CaBi2O4 [C2/c], bismuth self-interstitial (Bi_i) | r²SCAN with HSE06 band edges | unpaired electron count at charge +3: 0.00 | unpaired electron count at charge +2: 1 | unpaired electron count at charge +1: 0.00 | unpaired electron count at charge -1: 0.00 | unpaired electron count at charge -3: 0.00
CuZn3InS5 [P1], zinc-site lithium (Li_Zn), Wyckoff site 1a, (x, y, z) = (0.99, 0.4, 0.79), atomic chemical potentials minimizing the defect formation energy | r²SCAN with HSE06 band edges | E_form (EF at midgap): -0.03 eV
RbIn5S8 [C2/m], rubidium-site barium (Ba_Rb) | HSE | (+/0) level relative to the valence band maximum: 2.33 eV | (+/0) level's depth below the conduction band minimum: 0.00 eV
dicalcium aluminate [Ima2], calcium-site lanthanum (La_Ca), optimal growth conditions for forming the defect | r²SCAN with HSE06 band edges (remark: further charges may be stable) | formation energy E_f of the defect with charge +1 for a Fermi level at the top of the valence band: -2.93 eV